Calculations on GdBiSO2 (Cm) with r²SCAN (remark: doubtful: it includes the strain energy of another functional's geometry) yield an energy of mixing from GdBiO3 and GdBiS3 in the Cm structure of 127.8 meV/atom.